With r2SCAN+rVV10, we obtain for a freestanding (100)-oriented tetragonal ZrO₂ (P42/nmc) thin film with a thickness of 8 cation layers (indexed in a 3.6 × 3.6 × 5.2 Å basis, double-sided H₂O adsorption, 3 per side per 37 Å² cell) (remark: this method missed its lab check; rough, as the bare film leaves this phase) a reaction energy per H₂O taken up by the bare film (negative if exothermic) of -1.321 eV.
With r2SCAN on r2SCAN+rVV10 geometries, we obtain for a freestanding (001)-oriented tetragonal Hf₀.₅Zr₀.₅O₂ (P42/nmc) thin film with a thickness of 6 cation layers (Miller indices referred to a 3.6 × 3.6 × 5.2 Å cell, alternating Hf and Zr planes, 3 H₂O adsorbed per 26 Å² cell on each surface) (remark: the same calculation in r2SCAN+rVV10 missed its lab check; the film left that phase as it relaxed, and what it became depends on the search) a reaction energy per H₂O taken up by the bare film (negative if exothermic) of -1.108 eV.
With one-shot HSE06 on r2SCAN+rVV10 orbitals and geometries, we obtain for a freestanding (001)-oriented HfO₂ thin film 6 cation layers thick, cut from the ferroelectric orthorhombic Pca2_1 phase (polar axis c, positive face has 1 O swapped out for N and negative face gains an equal number of H⁺ per 26 Å² cell) (remark: not checked against measurements; rough, as the bare film leaves this phase) a reaction energy ΔE_r of the bare film with NH₃, releasing H₂O, per pair of charges placed on the faces (negative if exothermic) of 3.108 eV.